Simulation summary

PBEsol gives diffusion of the pair of substitutional Al and a vacancy on Ta sites along the Σ13 (31-40) twin boundary in WC-type TaN (remark: not checked against measurements; not relaxed in its magnetic state) a defect formation energy at the boundary minus that of the same defect in bulk TaN of -1.70 eV.